{"formula": "Tl₃AlGa₂S₃Se₃", "sg": "Cm", "xc": "r²SCAN", "remark": "doubtful", "hole effective mass m_h* harmonically averaged over directions [m₀]": 0.476}